r2SCAN+rVV10 predicts that a surface Al atom (bonded to 6 Ru and 2 Al, and to F of the adsorbate; level with the adsorbate-free surface's top heavy atom; one of 2 alike) beside reacted NF3 (split into N (on Al and Ru) and 3 × F (on Al and Ru)) on pristine RuAl (110) facet (adsorbed at an areal density of 1.00/nm²) (remark: other products may be lower) has a shortest bond length Al-Ru of 2.52 Å, a longest bond length Al-Ru of 2.73 Å, a shortest bond length Al-Al of 2.90 Å, a longest bond length Al-Al of 2.97 Å and a bond length Al-F (to the adsorbate) of 1.75 Å.